HSE06 predicts that wurtzite GaN with Sc on 29.2% of the cation sites (stress-free, one quasi-random Ga34Sc14N48 cell) (remark: the same calculation in r2SCAN+rVV10 missed its lab check) has a basal-plane high-frequency permittivity ε∞,11, 3 ∥ c of 5.33 and an ε∞ (E ∥ c) of 5.47.
r2SCAN + a Boltzmann size-effect model gives IrO2 (P42/mnm) ((100) top surface, current in that plane and perpendicular to [001], single crystal with fully diffuse surfaces) (remark: not checked against measurements; its bulk resistivity comes from a calculation that missed its lab check) a resistivity at 295 K for a film thickness of 5 nm of 18.5 micro-ohm cm, a resistivity at 295 K for a film thickness of 10 nm of 13.3 micro-ohm cm and a resistivity at 295 K for a film thickness of 20 nm of 10.3 micro-ohm cm.